{"formula": "low-cristobalite SiO2(101) (single-silanol coverage: 4.9 nm⁻²)", "case": "band of the O-H stretch of OH bonded to Hf and Zn (one mode per cell) at the reacting site after the step Hf-O-H* + ZnEt2 → Hf-O-ZnEt* + C2H6 (earlier: HfCl4 binds at O-H and loses Cl as HCl, then H2O replaces the grafted group's Cl with OH, releasing HCl (three times)), cell area 1.6 nm²", "xc": "DFT-PBEsol", "remark": "such values missed their lab check in r2SCAN+rVV10; another conformer than in r2SCAN+rVV10; the product may have lower forms", "harmonic wavenumber [cm-1]": 3764}